[DD-r2SCANH with spin-orbit coupling] rhombohedral Zn3Ge5Re4O6N10 (R3m, No. 160): calculated electronic band gap = 2.73 eV
[HSEsol] trigonal SrCuZnGaS4 (P3_1, No. 144): total magnetic moment per atom = 0.00 μB per atom